Computed values

Formula & Space group & Case & Functional & Remark & Result \\
\hline
amorphous In-Zn oxide (In:Zn = 2:1) & - & O atom (neighbours Zn at 1.97 Å (which has 4 O), In at 2.02 Å (5 O), Zn at 2.04 Å (5 O); 3.74 Å from the defect) at an O vacancy (charge 0; the missing O was bonded to 1 In and 3 Zn; nearest metals Zn at 1.9 Å, In at 2.2 Å, Zn at 2.3 Å, Zn at 2.3 Å and In at 3.3 Å) & r2SCAN with half a core hole & such values missed their lab check; a learned potential made the glass; includes a lasting rearrangement of the glass & O K-edge NEXAFS onset shift referenced to the same atom without the defect -0.41 eV; ΔE$_{centroid}$ (O K-edge XAS, relative to the same atom without the defect) -0.30 eV \\
P_In point defect near the interface of a coherent In$_{0.5}$Ga$_{0.5}$As epilayer on InP(001) & - & 6.8 Å into the InP from interface 1, at a site bonded to 4 P & hybrid DFT (HSE06) & one site in one model; one charge is only metastable; this method missed its lab check; includes rebonding & vertical CTL from q = -1 to q = 0 with respect to the In$_{0.5}$Ga$_{0.5}$As VBM 0.89 eV; lattice relaxation energy following the vertical -1 → 0 transition 0.38 eV; configuration-coordinate difference ΔQ between the 0 and -1 charge states 10.2 amu^½ Å \\
ferroelectric Ta$_2$Bi$_2$SrO$_9$ & - & Sn$_{Ta}$ & DD-RSH-CAM & this charge state isn't settled & nearest-neighbor Sn-O distance (charge state +1) 2.01 angstrom; magnitude of the Sn displacement from its lattice site for defect charge +1 0.07 angstrom; nearest-neighbor Sn-O distance (charge state -1) 1.99 angstrom; magnitude of the Sn displacement from its lattice site for defect charge -1 0.03 angstrom \\
TiBaO$_3$ & No. 99 & decohesion between adjacent (101) planes, tetragonal perovskite structure, cut between atomic planes 0.05 Å apart, with O outermost on both sides & r2SCAN+rVV10 on r2SCAN geometries & not checked against measurements; in r2SCAN the structure is unstable, or nearly so, even before it's strained; may depend on the slab's thickness & ideal work of separation to form two surfaces relaxed with (1×1) periodicity 3.03 J m-2; unrelaxed work of separation (both surfaces combined) 4.55 J m-2 \\
diamond cubic Si & Fd-3m & Au on Si's site next to S on Si's site, in its lowest form at each charge & hybrid DFT (HSE06) & the spin is unsure & relaxation volume (charge state +1, electron reservoir at the VBM) 3.3 Å³; Ω$_{rel}$ for q = +1 with E$_F$ at the conduction-band minimum 0.4 Å³; strain derivative of the defect formation energy, dE_f/dε, for biaxial tension in the (001) plane, q = +1, E$_F$ at the VBM -25 meV/%; rate of change of the formation energy with uniaxial-stress tensile strain along [110], q = +1, Fermi energy at the valence band edge, lowest value over orientations -42 meV/%; max ∂E$_{form}$/∂ε for [110] uniaxial stress, tension positive, maximum taken over orientations, charge state q = +1, ε$_F$ = VBM 18 meV/% \\
Int2 (Si(GeH$_3$)(OH)$_2$-GeH$_3$ + HF, Si–Ge cleavage, SiGe cluster model, aq.) & - & 6 further explicit waters, etchant at 1 mol/L, associative path; at this point: with the bond broken and a new group on the center & ωB97M-V/SMD//B3LYP-D4 & - & net atomic charge of the silicon centre from intrinsic atomic orbitals 1.61 e; leaving-germanium IAO charge -0.35 e; Si-F Wiberg bond order (new bond) 0.62 \\
a-GaZnO (Ga:Zn = 1:5) & - & O atom (neighbours Ga at 1.83 Å (which has 4 O), Zn at 1.90 Å (4 O), Zn at 2.09 Å (3 O); 2.58 Å from the defect) at an O vacancy with one H 2.1 Å away (charge -1; as H on metal; the missing O was bonded to 1 Ga and 2 Zn; the metals nearest to the vacant site are Ga at 1.4 Å, Zn at 1.7 Å, Zn at 1.7 Å, Zn at 2.9 Å and Ga at 3.2 Å) & LAK ΔSCF on r2SCAN geometries & not checked against measurements; a learned potential made the glass; metals trap two of the electrons, and in HSE06 such forms are almost never as stable as charge +1; without the cell's charged background, about 0.2 eV higher per unit of positive charge & O 1s core-level shift (CLS) from the mean O binding energy in the pristine film -0.58 eV \\
B_ad on the (111) face of Mo & - & 1.9 B atoms/nm², most stable site & RPBE on rescaled rev-vdW-DF2 geometries & the same calculation in rev-vdW-DF2 missed its lab check on pure metals & binding energy of B to the surface with respect to gaseous BH$_3$ minus 3/2 H$_2$ (negative when exothermic) -0.87 eV \\
HfZrO4 & Pc & S on O's site, polar orthorhombic phase, Hf and Zr in alternate (001) planes, charge +3, spin 1/2, on the O site with 2 Hf and 1 Zr at a mean 2.11 Å, about C1 symmetry, nucleus: Zr with 7 O at 1.97 to 2.37 Å, 4.38 Å from the atom with the most spin & PBEsol on HSE06 geometries & this charge is never the stable one; the isotropic part lacks core polarization & Zr-91 spin-dipolar hyperfine constant A$_{dip}$ (A∥ = A$_{iso}$ + 2A_dip) -4.84 MHz \\
a-Ga$_2$O$_3$ & - & O atom (bonded to 3 Ga; 2.86 Å from the defect) (the lower in coupling of 2 such) at interstitial H (charge +1; as a hydroxyl; nearest metals Ga at 2.3 Å, Ga at 2.4 Å, Ga at 2.4 Å, Ga at 2.5 Å and Ga at 2.9 Å) & HSE06 on r2SCAN geometries & such values missed their lab check; a learned potential made the glass & ¹⁷O quadrupolar coupling constant C_Q 5.39 MHz \\
a-GaZnO (Ga:Zn = 2:1) & - & O atom (bonded to 2 Ga and 1 Zn; 2.98 Å from the defect) at an O vacancy holding one H (charge +1; as H on metal; the missing O was bonded to 2 Ga and 1 Zn; nearest metals Ga at 1.6 Å, Zn at 2.4 Å, Ga at 2.4 Å, Ga at 3.1 Å and Ga at 3.1 Å) & DFT (r2SCAN) & not checked against measurements; a learned potential made the glass; without the cell's charged background, about 0.2 eV higher per unit of positive charge; with the core hole its sign may differ & O 1s binding energy shift without final-state effects, relative to the O average in the defect-free film -0.49 eV; initial-state O 1s core-level binding energy shift relative to the same atom in the defect-free structure 0.04 eV \\
(001)-oriented polar orthorhombic Hf$_{0.5}$Zr$_{0.5}$O$_2$ (space group Pca2_1) between short-circuited titanium-terminated TiN(111) electrodes & - & 8 cation planes thick, ordered alloy, rock-salt TiN strained to fit the film, abrupt single-domain model, polarization counted from cubic fluorite, with Nb in place of all the outermost cations and 1/2 O added for each outermost cation at its top interface, polarized toward the top interface & r2SCAN+rVV10 & not checked against measurements; the reference film became distorted at an interface & top-interface n-type SBH change from its stoichiometric value 0.94 eV \\